formula  symmetry  functional  remark  formation energy from the elements [eV per atom]
W2RuIr4Cu  P3m1  BLYP  doubtful: it includes the strain energy of another functional's geometry  -0.04
MoNiP  Pnma  DFT (r2SCAN)  -  -0.55